{"compound": "HfO2", "space_group": "Pca21", "system": "Ti on Hf's site next to a vacancy of O, charge -2, spin 1, on the O site with 4 Hf at a mean 2.18 Å, about C1 symmetry, nucleus: O with 3 Hf at 2.03 to 2.13 Å, 3.18 Å from the atom with the most spin", "method": "DD-PBE0 on HSE06 geometries", "remark": "the electron may be partly the host's own", "isotropic hyperfine interaction with the oxygen-17 nucleus [MHz]": -3.90, "A_dip(¹⁷O) (A∥ = A_iso + 2A_dip) [MHz]": -1.04, "oxygen-17 quadrupole coupling constant (QCC) [MHz]": 1.56, "Voronoi atomic spin population ρ [electrons]": 0.022}